First-principles data

According to rVV10, gallium-site zinc in D03 Fe3Ga (1 in 8) has an electronic DOS in a window of about ±0.4 eV centered on the Fermi energy of 1.025 states/eV per atom, a spin polarization near EF of -34.40 %, a total spin moment per cell of 49.3 Bohr magnetons and a max. atomic spin moment ms of 2.368 Bohr magnetons.